DFT results

Crystal	Symmetry	Theory	Remark	ΔE<sub>f</sub> [eV/atom]
HfIn<sub>4</sub>V<sub>2</sub>	I4/mmm, no. 139	DFT (LDA)	doubtful: it includes the strain energy of another functional's geometry	0.06
GaAl3PAs3	Cm	PET-OMat-S (machine-learned potential)	-	-0.47